[rVV10] F2MnO6S2 [P-3]: lowest Γ-point phonon frequency excluding acoustic modes (imaginary reported as negative) = 85.23 cm⁻¹
[DFT-PBEsol] Al2NP [Pmc2_1]: lowest Γ-point phonon frequency excluding acoustic modes (imaginary reported as negative) = 129.9 cm⁻¹
[rVV10] Mg5Se4Te [I-4m2]: lowest Γ-point phonon frequency excluding acoustic modes (imaginary reported as negative) = 43.99 cm⁻¹
[PET-OMat-S (machine-learned potential)] SbSc5Te4 [I4/m]: lowest Γ-point phonon frequency excluding acoustic modes (imaginary reported as negative) = 47.69 cm⁻¹